{"compound": "ScI3", "space_group": "R-3", "method": "HISS", "calculated direct gap E_g,dir [eV]": 3.829}
{"compound": "HgRb2O2", "space_group": "I4/mmm, #139", "system": "(110) slab, 8.7 Å thick film", "method": "HSE12s+SOC", "calculated direct gap E_g,dir [eV]": 3.678}
{"compound": "YPdAs", "space_group": "P63mc", "system": "(11-20) surface, 4.3 Å film", "method": "r2SCAN", "calculated direct gap E_g,dir [eV]": 1.098}
{"compound": "Hg2Cd3Te5", "space_group": "Imm2, #44", "system": "(100) slab, 9.2 Å thick film", "method": "vdW-DF3-opt2", "calculated direct gap E_g,dir [eV]": 0.933}
{"compound": "InN", "system": "(10-10) slab, 9.2 Å thick film", "experiment": "bulk InN (wurtzite, P63mc): band gap 0.69 eV (298 K)", "method": "HSE06", "calculated direct gap E_g,dir [eV]": 0.996}
{"compound": "CdAg2SiS2Se2", "space_group": "Fmm2, #42", "system": "(110) slab, 8.5 Å thick film", "method": "HSE06", "calculated direct gap E_g,dir [eV]": 1.168}
{"compound": "AlIn4As3Sb2", "space_group": "R3m, #160", "system": "(11-20) slab, 6.5 Å thick film", "method": "r2SCAN", "calculated direct gap E_g,dir [eV]": 0.754}
{"compound": "Zn3Hg2Te5", "space_group": "R3m, #160", "system": "(11-20) slab, 4.4 Å thick film", "method": "r2SCAN", "calculated direct gap E_g,dir [eV]": 2.101}